## CuAu-I ordered In0.5Ga0.5As, Te_As–Be_Ga center, In and Ga in alternate (001) planes (the real alloy is mostly random), charge 0, Cs symmetry
HSE06 at r2SCAN's lattice results
Be–As separation averaged over 3 neighbours of the defect's beryllium atom (64-site supercell, single-k-point sampling): 2.289 angstrom

## zinc-blende AlAs (F-43m), Be on Al's site next to Te on As's site, charge 0, C3v symmetry
RPBE at r2SCAN's lattice results
Be–As separation averaged over 3 neighbours of the defect's beryllium atom (64-site supercell, single-k-point sampling): 2.259 angstrom